Computed values

At the vdW-DF3-opt1 level, a (001) film of TaMoB (about 8 Å thick (on the ordered crystal's own axes)) shows a computed band gap of 0.00 eV.
At the MS2 level, a free-standing 2D crystal of VPtSe4 (remark: doubtful) shows an ionization potential (IP) of 5.42 eV.
According to HSE06+D3(BJ), MgBi2Te4 in R-3m has a computed largest energy gap near the Fermi level of 1.177 eV and a computed E_gap (HOMO-LUMO) of 1.177 eV.
At the rev-vdW-DF2 level, Mo2Ir3Rh3 in P-6m2 shows a density of states within about 0.4 eV of the Fermi energy of 0.722 states/eV per atom.
According to HSE06, a neutral strontium interstitial (Sr_{i}) in SrHf3N4 in P63/mmc (48-atom cell, from the pure elements) (remark: doubtful: it includes the strain energy of another functional's geometry) has a formation enthalpy of 10.19 eV.
According to r2SCAN, a neutral vacant indium site (Va_{In}) (6-fold site) in MgSnIn4Se8 in R3m (28-atom cell) has an average outward displacement of the defect's nearest neighbors of -0.053 angstrom and a largest displacement magnitude among host-lattice atoms of 0.318 angstrom.
According to HSE06, a neutral vacant antimony site (Va_{Sb}) in Zr5RuSb3 in P63/mcm (36-atom cell, from the pure elements) (remark: doubtful: it includes the strain energy of another functional's geometry) has a formation enthalpy of 3.38 eV.
At the BLYP level, lithium manganese phosphate (LiMnPO4) in Cmcm (remark: not the ground state) shows a highest spin moment of any atom of 4.500 μ_B. Experimentally, LiMnPO4 (olivine, Pnma) has an ordered moment of 5.2 μB (for Mn, neutron diffraction).
At the PBEsol level, the (101) surface of L10 AuCu in P4/mmm (15.5 Å film) shows a surface energy γ of 1.23 J/m2.
According to r2SCAN, a bismuth atom occupying a silicon lattice site (Bi_{Si}) in high-pressure clinoenstatite (magnesium metasilicate) (1 in 8) has a total spin moment m_s of the cell of 1 μ_B and a highest spin moment of any atom of 0.268 μ_B.
At the MACE-MPA-0 (machine-learned potential) level, Al6SO2Se6 in Imm2 shows a cell volume per atom of 24.1 Å³ per atom.
According to r²SCAN+SOC, a neutral Sn interstitial in Ba2Mg4Sn3Sb in P-4m2 (40-atom cell) (remark: doubtful) has a density of states within about 0.4 eV of the Fermi energy of 0.197 states/eV per atom.
At the BEEF-vdW level, K4In4As3P in P1 shows a CBM effective mass of 0.18 m₀.
According to LDA, the (010) surface of Sc3AsTe in P21/m (7.9 Å film) has an E_vac − E_F of 3.35 eV.
At the r²SCAN+rVV10 level, a neutral Bi vacancy in NiBiAsO5 in P-1 (32-atom cell, from the pure elements) shows a formation enthalpy of 5.57 eV.
At the HSE06 level, Sc2PbZrO6 in R3 shows a computed largest energy gap near the Fermi level of 4.363 eV and a computed E_gap (HOMO-LUMO) of 4.363 eV.
At the HSE06 level, a manganese atom occupying an iron lattice site (Mn_{Fe}) (12-fold site) in Fe5GaP in P4/mmm (1 in 20) shows a density of states within about 0.4 eV of the Fermi energy of 0.349 states/eV per atom, a near-E_F spin polarization of -17.56 %, a total spin moment m_s of the cell of 59.69 μ_B and a highest spin moment of any atom of 3.853 μ_B.
At the r²SCAN+D3(BJ)-ATM level, a zirconium atom occupying a molybdenum lattice site (Zr_{Mo}) in wolframite-type magnesium molybdate in P2/c (25% Zr) shows a total spin moment m_s of the cell of 2 μ_B and a highest spin moment of any atom of 0.720 μ_B.
According to r²SCAN+D3(BJ)-ATM, a free-standing 2D crystal of InSbSe3 in P3m1 (3 layers) (remark: doubtful) has a conduction band minimum below the vacuum level of 4.34 eV.
At the r²SCAN+SOC level, a tellurium atom occupying a zinc lattice site (Te_{Zn}) in ilmenite-type zinc metagermanate in R-3 (1 in 8) shows a substitution energy of 6.26 eV.
At the LDA level, a neutral H interstitial in Mg2Cd3S3Te2 in Cm (30-atom cell, from the pure elements) (remark: doubtful: it includes the strain energy of another functional's geometry) shows a formation enthalpy of 0.70 eV.
According to PET-OMat-S (machine-learned potential), a neutral zinc antisite on the gallium site (Zn_{Ga}) in TiRh4Zn2Ga in P4/mmm (32-atom cell, from the pure elements) has a formation enthalpy of 0.64 eV.
According to LDA, the CoAu2Zn5 (100) surface in I4/mmm (5.9 Å film) (remark: doubtful: it includes the strain energy of another functional's geometry) has a surface energy γ of 1.89 J/m2.
At the MACE-MPA-0 (machine-learned potential) level, a cobalt atom occupying a germanium lattice site (Co_{Ge}) in Sc3GeS2 in P-3m1 (1 in 4) shows a substitution energy of 1.90 eV.